Simulation summary

| crystal | space group | method | result |
|---|---|---|---|
| Rb$_{2}$MoSe$_{4}$ | #11 | an optimally tuned hybrid (PBE-based, with a spin-orbit correction) | excess of the minimum direct energy gap over E$_{g}$ as predicted by the optimally tuned hybrid 0.05 eV |
| Mg$_{2}$Cd | #63 | DFT (r2SCAN) | volume 21.3 Å3/atom |
| Rb$_{3}$AgPdO$_{4}$ | #63 | DFT (r2SCAN) | net magnetic moment μ 0.00 μB/atom |
| YSiB | #187 | DFT (r2SCAN) | net magnetic moment μ 0.00 μB/atom |
| Sn$_{3}$Te$_{2}$Br$_{2}$ | #166 | r2SCAN+rVV10 | formation enthalpy -0.48 eV per atom |
| KMg4As3 | P4/mmm | hybrid DFT (HSE06) | calculated band gap 1.55 eV |
| Li3BN2 | C2/m | DFT (r2SCAN) | high-frequency relative permittivity 3.63 |
| SmTcPO | #129 | DFT (r2SCAN) | volume 16.6 Å3/atom |
| Lu2Hf2TaAg3 | P4/nmm | DFT (r2SCAN) | volume 20.9 Å3/atom |
| Hg3As4O12 | P-31m | r2SCAN+rVV10 | net magnetic moment μ 0.00 μB/atom |
| Hf$_{2}$SiAsTe$_{2}$ | #115 | r2SCAN+rVV10 | net magnetic moment μ 0.00 μB/atom |
| Tl$_{2}$FeIF$_{4}$ | #14 | hybrid DFT (HSE06) | calculated band gap 1.52 eV |